Simulation summary

A sheet of HfSeTe [P3m1] (1 layer) was studied in r2SCAN (remark: doubtful: it includes the strain energy of another functional's geometry), where its formation energy equals -1.25 eV per atom. An isolated sheet of ordered GaTe0.25Se0.75 [P2/m, No. 10] (2-layer stack) was studied in HSEsol, where its valence band maximum below the vacuum level equals 5.91 eV. In the lab, Ag (Fm-3m) shows a mean surface energy of 1.12 J/m² (solid at melting point). Within PBE, the (111) surface of Ag [Fm-3m] (4.8 Å film) is found to have a γ_surf of 0.73 J/m^2. Neutral W on the Mo site in a sheet of ordered W0.5Mo0.5S2 (36 atoms per supercell) was studied in PBE, where its valence band maximum below the vacuum level equals 5.83 eV. Within PBE, a sheet of PtZnO2 [P4/nmm] (1 layer) is found to have a reciprocal of the direction-averaged inverse hole effective mass of 1.288 mₑ. Within PBEsol, Sn replacing Al (next to 4 Co and 4 Ni) in IrCo2Ni2Al5 [R3m, No. 160] (with 20% tin) is found to have a unit cell dimension a of 4.134 Å, a c-axis lattice parameter of 25.62 Å, a doped-site bond distance d_avg, averaged over the 8 nearest neighbours of 2.590 Å and a volume change per atom of 5.431 %. The (010) surface of Bi3SbSeTe5 [Cm] (6.5 Å film) was studied in PET-OMAD-S (machine-learned potential), where its γ_surf equals 0.38 J/m^2. Within PBE+D4, an isolated sheet of SbGaSe2Te [R3m, No. 160] (layer count 1) (remark: doubtful) is found to have a valence band maximum below the vacuum level of 4.46 eV. Within r2SCAN+D3(BJ)-ATM, InGa3Al2P6 [C2, No. 5] is found to have a computed VBM–CBM gap of 1.88 eV. The (110) surface of D03 TaW3 (4.5 Å slab) was studied in LDA, where its work function Φ equals 4.79 eV. A neutral O vacancy (next to 1 Ta and 2 W) in TaWO4 [Cmmm] (24-atom cell, from the pure elements) was studied in r2SCAN, where its ΔEf equals 4.55 eV. Within vdW-DF-C09, Hf11AlN16 [P-4m2, No. 115] (remark: doubtful) is found to have a maximum atom-resolved spin moment of 0.033 Bohr magnetons. NaBiTe2 [R-3m, No. 166] was studied in SevenNet-l3i5 (machine-learned potential), where its formation energy equals -0.55 eV per atom. Within SevenNet-l3i5 (machine-learned potential), the (100) surface of IrCo2 [Immm, No. 71] (5.1 Å slab) is found to have a γ_surf of 3.06 J/m^2. Within PBEsol, a neutral Mo-site vacancy (site 2 of 2) in delta-molybdenum mononitride [P63mc, No. 186] (32-atom supercell, Mo-rich conditions) is found to have a ΔEf of 1.42 eV. Within RPBE, the (110) surface of TiMoSi4 [F222, No. 22] (8.2 Å slab) is found to have a work function Φ of 4.14 eV.